Computed values

Formula & Space group & Case & Method & Remark & Result \\
\hline
LuTlS$_{2}$ & R$\bar{3}$m, no. 166 & (11$\bar{2}$0) surface, 5.8 Å film & GAM & doubtful: it includes the strain energy of another functional's geometry & surface energy σ 0.7 J m-2 \\
Co$_{2}$PtNi$_{4}$ & Imm2, no. 44 & (100) surface, 3.8 Å film & GGA-PBEsol & - & nearest-neighbor distance averaged over all atoms 2.357 Å; distance between the top and bottom atomic planes of the slab 2.655 Å; minimum distance between any two atoms 2.231 Å \\
hexagonal Li3Sb & P63/mmc & Hg substituting for Li (9-fold site), 4.17% Hg & r2SCANh & doubtful & net spin magnetisation per cell 0.250 Bohr magnetons; largest single-site spin moment (m$_{max}$) 0.032 Bohr magnetons \\
YFeF$_{6}$ & C2/m, no. 12 & - & DFT-LDA & - & largest single-site spin moment (m$_{max}$) 4.285 Bohr magnetons \\
Hf3PdNiSi3 & Amm2 & neutral Hf vacancy (next to 6 Hf, 4 Ni and 5 Si), 48-atom cell & HSE12 & - & density of electronic states g(E) within roughly 0.4 eV on either side of the Fermi level 0.278 states/eV per atom \\
Ag$_{4}$HgGe$_{2}$S$_{7}$ & Cc, no. 9 & - & WC & - & calculated maximum gap around the Fermi energy 0.480 eV; calculated energy separation between the highest filled and lowest empty states 0.480 eV \\
Pd & Fm-3m & Re substituting for Pd, 12.5% Re & WC & - & density of electronic states g(E) within roughly 0.4 eV on either side of the Fermi level 1.334 states/eV per atom; largest single-site spin moment (m$_{max}$) 0.001 Bohr magnetons \\
Al$_{4}$NP$_{3}$ & Cm, no. 8 & - & PET-MAD-S 1.6 (machine-learned potential) & - & formation energy from the elements -0.8 eV atom⁻¹ \\